Calculated properties

| compound | symmetry | case | method | remark | result |
|---|---|---|---|---|---|
| Cd3Zn2SSe4 | R3m, No. 160 | - | PBEsol | - | conduction-band effective mass 0.08 m_e |
| Sr3TiCr2O9 | P3m1 | neutral Sr vacancy (site 1 of 2), 45-atom cell | r2SCAN | - | D(E) averaged from about 0.4 eV below to about 0.4 eV above EF 0.403 states/eV per atom; M_tot per cell 0.004 Bohr magnetons; max. atomic spin moment ms 1.626 Bohr magnetons |
| CrMnIrSi | - | (110) thin film, ~8 Å thick, outermost Cr replaced by V | PBEsol | doubtful | D(E) averaged from about 0.2 eV below to about 0.2 eV above EF 0.782 states/eV per atom; spin polarization ratio near the Fermi energy 13.41 %; max. atomic spin moment ms 3.072 Bohr magnetons |
| Bi3TaO7 | C2221 | Mo substituting for Ta, 1 in 4 | RS-DDH | - | calculated HOMO-LUMO gap 1.784 eV; M_tot per cell 1 Bohr magnetons |
| Y3Si4 | Cmcm, No. 63 | Ga_Si defect (next to 3 Si and 6 Y), Ga doping level: 12.5% | TASK | - | D(E) averaged from about 0.4 eV below to about 0.4 eV above EF 0.365 states/eV per atom |
| Ti2PdGe2 | P4/mbm | - | PBEsol | - | ΘD (elastic) 441.6 K |
| MnPd9Ag2 | P4/mmm, No. 123 | Cu_Pd defect (site 1 of 4), site fraction 1/18 | r2SCAN | - | length of lattice vector a 3.933 Å; c-axis length 11.72 Å; avg. dopant–NN distance (12 neighbors) 2.714 Å; lattice volume change on a per-atom basis -0.793 % |
| A15 Mo3Ge | Pm-3n | Nb substituting for Ge, 1 in 8 | r2SCAN+SOC | doubtful: it includes the strain energy of another functional's geometry | energy of substitution 1.24 eV |
| SrRhF6 | R-3m | (11-20) surface, 3.6 Å film | HISS | doubtful: this k-mesh is coarse for a metal | ionisation energy 10.07 eV |
| Ti3Fe | Cmcm, No. 63 | Fe_i⁰ defect, 24-atom supercell | r2SCAN | - | D(E) averaged from about 0.4 eV below to about 0.4 eV above EF 1.024 states/eV per atom |
| Cr2GaC | R-3m, No. 166 | - | WC | doubtful: it includes the strain energy of another functional's geometry | heat of formation -0.14 eV atom⁻¹ |
| Ni3Cu | Imm2 | (100) surface, 3.7 Å film | r2SCAN | doubtful | spin polarization ratio near the Fermi energy -61.36 % |
| tetragonal PbTiO3 | - | Cd_Ti defect, site fraction 1/8 | r2SCAN | - | energy of substitution 9.24 eV |
| HfSnS4 | P3m1, No. 156 | Hf_Sn⁰ defect (site 1 of 2), 48-atom supercell, referenced to the pure elements | LDA | doubtful: it includes the strain energy of another functional's geometry | formation energy E_f -2.87 eV |
| Cu3AlTe4 | P-43m, No. 215 | Ga_Al defect, site fraction 1/4 | HSE06 | - | energy of substitution 0.60 eV |
| CoPd2Al3 | P4/mmm | - | PET-OMat-S (machine-learned potential) | - | lowest ω_opt(Γ) (< 0 if imaginary) 80.67 cm⁻¹ |
| Ga5PAs4 | I-4m2 | (100) surface, 4.0 Å film | HSE06 | - | electron affinity 3.41 eV |
| NbRh3 | Pm-3m, No. 221 | Ca_Nb defect, Ca doping level: 25% | HISS | - | D(E) averaged from about 0.4 eV below to about 0.4 eV above EF 0.492 states/eV per atom |
| GeBi4STe6 | P-3m1, No. 164 | - | r2SCAN+rVV10 | - | length of lattice vector a 4.303 Å; c-axis length 24.08 Å |
| Co5NiCu2 | Pmm2 | neutral Co-on-Cu antisite (next to 10 Co and 2 Cu), 32-atom cell, from the pure elements | AM05 | doubtful: it includes the strain energy of another functional's geometry | formation energy E_f -0.40 eV |
| V2Se3 | - | 2D form | r2SCAN | - | vacuum work function 5.14 eV |
| CdZn6S7 | R3m, No. 160 | Hg_Zn defect (site 2 of 6), site fraction 1/18 | PBEsol | - | energy of substitution 1.34 eV |
| half-Heusler TiPtGe | F-43m, No. 216 | Ir_Ge defect, site fraction 1/8 | r2SCAN | - | length of lattice vector a 5.964 Å; avg. dopant–NN distance (4 neighbors) 2.658 Å; lattice volume change on a per-atom basis 0.713 % |
| Sr2Pd4GeAs3 | P-4m2 | neutral As vacancy (4-fold site), 30-atom cell | r2SCAN | - | D(E) averaged from about 0.4 eV below to about 0.4 eV above EF 0.511 states/eV per atom |
| PbSnSSe | R-3m | (10-10) surface, 4.8 Å film | r2SCAN | doubtful: a label or description may not fit the structure that was computed | ionisation energy 4.99 eV |
| ZrTi2NiSi4 | Pm, No. 6 | vanadium-on-Zr substitution, site fraction 1/4 | r2SCAN+rVV10 | doubtful: the average over energy may be far from the value at the Fermi level itself, and can even change the other way | D(E) averaged from about 0.4 eV below to about 0.4 eV above EF 0.522 states/eV per atom |
| (110)-oriented Ti3Ni5 surface | P4/mmm, No. 123 | d_slab = 10.8 Å | r2SCAN | - | D(E) averaged from about 0.2 eV below to about 0.2 eV above EF 0.686 states/eV per atom |
| MgHgS2 | R-3m, No. 166 | - | r2SCAN | - | conduction-band effective mass 0.29 m_e |
| MgMoN2 | P63/mmc | Sc substituting for Mg, 25% Sc | r2SCAN | doubtful | c-axis length 10.59 Å |
| Fe2Co3Al | P2/m | - | PBEsol | - | magnetic moment per atom 1.57 Bohr magnetons per atom |
| hexagonal delafossite YCuO2 | - | In_Cu defect, site fraction 1/8 | r2SCAN | - | energy of substitution 0.57 eV |
| Sr2MgS3 | P-3m1 | - | r2SCAN | - | length of lattice vector a 4.077 Å; c-axis length 10.01 Å |